When TlHBr [Immm] is calculated with DFT (LDA), the electron band mass is 0.41 m_e.
When MgScNO [Pmma] is calculated with vdW-DF3-opt2, the electron band mass is 0.74 m_e.
We ran DFT (r2SCAN) on Cs₂TiBr₄Cl₂ [I4/mmm] (remark: doubtful) and found that its electron band mass is 2.24 m_e.
When Zn₃WN₄ [I4̄2m] is calculated with DFT (PBEsol) (remark: doubtful), the electron band mass is 0.64 m_e.
We ran DFT (LDA) on K₂TlAsF₆ [R3] and found that its electron band mass is 0.98 m_e.
We ran hybrid DFT (HSE06) on SrCa₂P₂ [P3̄m1] and found that its electron band mass is 0.68 m_e.
We ran r2SCAN+D3(BJ) on Sn₆Si₅Ge [Cm] and found that its electron band mass is 0.13 m_e.
We ran r2SCAN+D3(BJ) on Al₂SeS [R3m] and found that its electron band mass is 0.50 m_e.
We ran DFT (PBEsol) on BaLa₂O₄ [Fd3̄m] and found that its electron band mass is 0.49 m_e.
We ran WC on Mg₃Zn₃S₂Se₂Te₂ [C2] and found that its electron band mass is 0.15 m_e.
When La2C2P4ClF [Pm] is calculated with vdW-DF2, the electron band mass is 0.78 m_e.
When InAl₂P₂Sb [Cm] is calculated with MS-B86bl (remark: doubtful), the electron band mass is 0.36 m_e.
We ran DFT (r2SCAN) on Ru₃As₇P₅ [P1] and found that its electron band mass is 0.40 m_e.
When InCuHfSe₃ [Cmcm] is calculated with optB88-vdW (remark: doubtful), the electron band mass is 0.46 m_e.
When Mg₄S₂SeTe [Cm] is calculated with DFT (PBEsol) (remark: doubtful), the electron band mass is 0.29 m_e.
We ran vdW-DF3-opt2 on BeZn₃SeTeS₂ [Pmm2] and found that its electron band mass is 0.19 m_e.
We ran hybrid DFT (HSE06) on TiSn₂S₄Se₂ [P3̄m1] (remark: doubtful) and found that its electron band mass is 0.77 m_e.
We ran DFT (r2SCAN) on Ba₃O₂Te [P3̄m1] and found that its electron band mass is 0.47 m_e.
When Cs₂NaAsBr₂Cl₄ [I4/mmm] is calculated with DFT (LDA), the electron band mass is 0.45 m_e.
When BaPbZr₂O₆ [Imm2] is calculated with DFT (PBEsol), the electron band mass is 0.58 m_e.
We ran DFT (PBEsol) on LuTi₂TaO₈ [I4̄m2] and found that its electron band mass is 1.03 m_e.
When MgGa₂GeN₄ [I4̄2m] is calculated with DFT (r2SCAN), the electron band mass is 0.21 m_e.
When SrPbTeO₆ [P312] is calculated with rev-vdW-DF2, the electron band mass is 0.41 m_e.
We ran vdW-DF-C09 on Cd2HgZn3Te6 [P3m1] and found that its electron band mass is 0.06 m_e.